Q: What does PET-OMAD-S (machine-learned potential) give for ordered In0.75Al0.25P0.5Sb0.5 (space group Amm2, no. 38) ([100] axis strained uniaxially by -2%)?
A: The energy difference ΔE with respect to the unstrained lattice is 2.458 meV per atom and the applied uniaxial stress (σ > 0 for tension) is -1.363 GPa.

Q: What does PET-OMat-S (machine-learned potential) give for BaSrCl4 (space group P4/mmm) (+1.6% biaxial strain in the (110) plane)?
A: The energy difference ΔE with respect to the unstrained lattice is 3.174 meV per atom and the direction-averaged in-plane stress σ_ip (positive for tension) is 0.987 GPa.

Task: estimate the DFT-PBEsol result for La2Mo2C3 (space group C2/m) (+1.5% biaxial strain in the (100) plane).
Answer: energy difference ΔE with respect to the unstrained lattice 3.552 meV per atom and direction-averaged in-plane stress σ_ip (positive for tension) 2.432 GPa

Q: What does SevenNet-l3i5 (machine-learned potential) give for V2AlC MAX phase (space group P63/mmc) (+2.25% biaxial strain in the (10-10) plane, other dimensions held)?
A: The energy difference ΔE with respect to the unstrained lattice is 12.84 meV per atom and the direction-averaged in-plane stress σ_ip (positive for tension) is 7.209 GPa.

Q: What does r2SCAN+D3(BJ) give for Zr2SnSSe5 (space group Cm, no. 8) (ε_biax = +0.8% in the (001) plane)?
A: The energy difference ΔE with respect to the unstrained lattice is 1.231 meV per atom and the direction-averaged in-plane stress σ_ip (positive for tension) is 0.999 GPa.

Q: What does SevenNet-l3i5 (machine-learned potential) give for B1 yttrium monoselenide ([001] axis strained uniaxially by -1.6%)?
A: The energy difference ΔE with respect to the unstrained lattice is 3.461 meV per atom and the applied uniaxial stress (σ > 0 for tension) is -2.950 GPa.

Task: estimate the PET-MAD-S 1.6 (machine-learned potential) result for NbW5Mo (space group Fmm2, no. 42) (ε_biax = +0.75% in the (001) plane).
Answer: energy difference ΔE with respect to the unstrained lattice 2.118 meV per atom and direction-averaged in-plane stress σ_ip (positive for tension) 2.785 GPa

Q: What does EAM (force field) give for TiFe2Al (space group P4/mmm, no. 123) (ε_biax = -1.5% in the (100) plane)?
A: The energy difference ΔE with respect to the unstrained lattice is 1.582 meV per atom and the direction-averaged in-plane stress σ_ip (positive for tension) is -1.139 GPa.

Q: What does DFT-PBEsol give for TaAs (space group I41md) (+5.4% shear strain between [110] and [001])?
A: The energy difference ΔE with respect to the unstrained lattice is 14.01 meV per atom and the shear component of the stress tensor is 5.124 GPa.

Task: estimate the rev-vdW-DF2 result for TeSe (space group P1, no. 1) ([100] axis strained uniaxially by -0.5%) (remark: doubtful: it relaxed to a cell whose proportions differ from the given one's by over 8%).
Answer: energy difference ΔE with respect to the unstrained lattice 0.078 meV per atom and applied uniaxial stress (σ > 0 for tension) -0.136 GPa

Q: What does r2SCAN+rVV10 give for NiOF3 (space group C2/m, no. 12) (-2.4% uniaxial deformation along [010], cell otherwise fixed) (remark: doubtful)?
A: The energy difference ΔE with respect to the unstrained lattice is 2.817 meV per atom.

Task: estimate the DFT-r2SCAN result for HfTa (space group Pm-3m, no. 221) (ε_biax = -2.25% in the (001) plane) (remark: doubtful).
Answer: energy difference ΔE with respect to the unstrained lattice -1.696 meV per atom

Task: estimate the DFT-PBEsol result for CdTl4P4Se (space group R3m, no. 160) ([1-100] axis strained uniaxially by +3.6%).
Answer: energy difference ΔE with respect to the unstrained lattice 6.832 meV per atom and applied uniaxial stress (σ > 0 for tension) 2.264 GPa

Task: estimate the PET-OMat-S (machine-learned potential) result for TiMoN2 (space group P63/mmc) (+0.75% shear strain between [1-100] and [0001]).
Answer: energy difference ΔE with respect to the unstrained lattice 0.353 meV per atom and shear component of the stress tensor 1.502 GPa

Task: estimate the CHGNet 0.3.0 (machine-learned potential) result for IrMn3Ag2 (space group Pm) (-3% biaxial strain in the (001) plane) (remark: doubtful).
Answer: energy difference ΔE with respect to the unstrained lattice 8.583 meV per atom and direction-averaged in-plane stress σ_ip (positive for tension) -2.411 GPa

Task: estimate the DFT-r2SCAN result for Hg3S2Se (space group P63mc) (+3% biaxial strain in the (0001) plane).
Answer: energy difference ΔE with respect to the unstrained lattice 12.96 meV per atom and direction-averaged in-plane stress σ_ip (positive for tension) 2.524 GPa